First-principles data

ScPb2SbO6 in Fm-3m (+4.5% biaxial strain in the (001) plane) was studied in PBEsol, where its density ρ equals 7.978 g/cm³, its mean NN distance equals 2.180 Å, its smallest first-neighbour distance of antimony equals 1.949 Å, its d_max from Sb to its first coordination shell equals 2.045 Å and its lattice strain perpendicular to the (001) planes equals -2.545 %.
Within r²SCAN+D3(BJ), Sb2Se3 (antimony selenide) in C2/m is found to have a density ρ of 5.707 g/cm³, a mean NN distance of 2.625 Å, a lattice parameter a of 14.65 Å, a cell length b of 3.954 Å, a cell parameter along the c axis of 9.712 Å and a β (conventional cell) of 96.16 deg. Measurements on Sb2Se3 (orthorhombic, Pnma) find a density of 5.81 g/cm³.